| crystal | system | theory | remark | width (standard deviation) of the distribution of initial-state 1s shifts over oxygen atoms [eV] | minimum initial-state ΔBE(O 1s) referenced to the average BE [eV] | maximum ΔEB(O 1s) (initial-state, relative to the atoms' mean) [eV] |
|---|---|---|---|---|---|---|
| In-Zn-O in the amorphous phase (In:Zn at. ratio 1:5) | 78 O atoms, defect-free quenched configuration #6 | r2SCAN meta-GGA | not checked against measurements; a learned potential made the glass | 0.29 | -0.68 | 0.56 |